First-principles data

tetragonal Ni2LaO4 (I4_1/a, No. 88), neutral lanthanum vacancy (V_La), 28-site supercell, all Δμ = 0 relative to the elemental phases by r2SCAN (remark: doubtful) -> defect formation energy 10.49 eV
CrGe2F6 (P-1), neutral F vacancy (site 2 of 3), 36-atom cell, from the pure elements by BEEF-vdW (remark: doubtful: it includes the strain energy of another functional's geometry) -> defect formation energy 4.55 eV
trigonal Ga6Cu3La2 (P31m, No. 157), neutral gallium vacancy (V_Ga) (3-fold site), 33-site supercell, all Δμ = 0 relative to the elemental phases by r²SCAN+SOC (remark: doubtful: it includes the strain energy of another functional's geometry) -> defect formation energy 1.91 eV
GeRhTe3, neutral antisite germanium on the tellurium sublattice (Ge_Te) in a sheet, 30-site supercell, all Δμ = 0 relative to the elemental phases by PBEsol -> defect formation energy 0.71 eV